* Sr2Ni5Zn5 [Pmmm]: r2SCAN meta-GGA density of electronic states at εF 0.44 per eV per atom